* Ca2FeO3Cl, 2D form, -1% in-plane biaxial strain: DFT (r2SCAN) vacuum work function 4.52 eV
* Li2GaAlO4 (#12), +2% biaxial strain parallel to (001), zero out-of-plane strain: DFT-PBE (remark: doubtful) harmonic mean of the directional hole effective masses 1.248 m_e
* Ir5Ni3Ge4 (#25): SevenNet-l3i5 (machine-learned potential) (remark: doubtful: it relaxed to a cell whose proportions differ from the given one's by over 8%; without LO-TO splitting) highest phonon wavenumber at q = 0 (without LO–TO splitting) 272 cm^-1
* Cs2HfS3 (#11): DFT-PBEsol distance from hafnium to the closest atom in its first coordination shell 2.387 angstrom, distance from hafnium to the furthest atom in its first coordination sphere 2.708 angstrom
* B2CS (R3m), -1.2% biaxial strain in the (11-20) plane: DFT-PBEsol unit-cell parameter a 2.867 angstrom, c-axis length 14.63 angstrom, mass per unit volume 3.117 g cm⁻³, average distance from each atom to its closest neighbor 1.673 angstrom, distance from carbon to the closest atom in its first coordination shell 1.567 angstrom, distance from carbon to the furthest atom in its first coordination sphere 1.699 angstrom
* LiAgTa2O6 (#146): HSE06@PBE computed band gap Eg 4.29 eV
* BaSrHfZrO6 (#47): DFT-PBEsol unit-cell parameter a 4.142 angstrom, lattice parameter b 5.860 angstrom, c-axis length 5.863 angstrom, mass per unit volume 6.893 g cm⁻³, average distance from each atom to its closest neighbor 2.236 angstrom, distance from hafnium to the closest atom in its first coordination shell 2.062 angstrom
* IrRhAl (#47): DFT-PBEsol mass per unit volume 10.86 g cm⁻³, average distance from each atom to its closest neighbor 2.504 angstrom, unit-cell parameter a 2.703 angstrom, lattice parameter b 4.100 angstrom, c-axis length 4.445 angstrom, ⟨d⟩ from the Ir site to its 10 NNs 2.790 angstrom